Q: What does DFT (PBEsol) give for YThP4 (Pmn2_1)?
A: The mean Y–neighbor distance (9 nearest neighbors) is 2.880 Å.